First-principles data

According to r²SCAN+rVV10, a surface Ti atom (bonded to 5 N, and to F of the adsorbate; 0.1 Å below the adsorbate-free surface's top heavy atom) beside intact adsorbed CH3F on bare TiN(100) surface (adsorption density 0.86 nm⁻²) has a shortest Ti-N bond distance of 2.03 Å, a d_max(Ti–N) of 2.12 Å and a bond length between surface Ti and adsorbate F of 2.33 Å.